Co4SnU (space group F-43m) by DFT-LDA (remark: doubtful: it includes the strain energy of another functional's geometry) -> energy of formation -0.1 eV/atom
Ge2SeTe (space group Pm) by rev-vdW-DF2 -> volume 27 Å³/atom
Ir5Mn2Rh5 (space group Pmmm), 1:1 superlattice by BEEF-vdW -> density of states within about 0.4 eV of the Fermi level 1.052 states/eV per atom, spin polarisation near the Fermi level 24.16 %, largest spin moment on one atom 2.818 μB
barium pernitride (space group C2/c) by r²SCAN -> calculated band gap 0.0 eV
Br4Cl4TiZr (space group P2), 1:1 superlattice by r2SCAN+D3(BJ) (remark: doubtful) -> hole mass (harmonic mean over directions) 1.560 m_e
Cd2Mg2S4SeTeZn2 (space group Cm), 1:1 superlattice by r²SCAN -> volume 25 Å³/atom
GaVO4 (space group I-4) by HSE -> calculated band gap 5.3 eV
Ca2MoO8W (space group P2/c), 2:2 superlattice by SCAN -> calculated band gap 3.8 eV
CuLiP2Sr2 (space group Pmm2), 2:2 superlattice by GGA-PBEsol -> energy of formation -0.9 eV/atom
Y3ZrIr4 (space group P4/mmm) by r²SCAN (remark: doubtful) -> energy of formation -0.9 eV/atom
BaSrMgZnSi2 (space group Pm), 2 + 2 superlattice by r²SCAN -> density of states within about 0.4 eV of the Fermi level 0.141 states/eV per atom
Ni2AsSe2, sheet, two layers, turned 180°, Se over Se by MVS -> density of states within about 0.2 eV of the Fermi level 0.480 states/eV per atom
In4PbSnSr2Zn2 (space group P4mm), 2:2 superlattice by HSE -> calculated band gap 0.0 eV
D022 niobium trialuminide by r²SCAN -> density 4.579 g/cm³, mean distance to the nearest neighbour 2.711 Å, lattice constant a 3.834 Å, lattice constant c 8.577 Å, mean distance from Nb to its 12 nearest neighbours 2.821 Å; vs observed: a = 3.841, c = 8.609 Å (D0_22); NbAl3 (tetragonal, I4/mmm): density = 4.46 g/cm³ (theoretical density)
CaMgLa2Ga8 (space group P-4m2), 1 + 1 superlattice by TM -> density of states within about 0.4 eV of the Fermi level 0.565 states/eV per atom
AcClHI (space group R3m) by r2SCAN+D3(BJ) -> energy of formation -2.0 eV/atom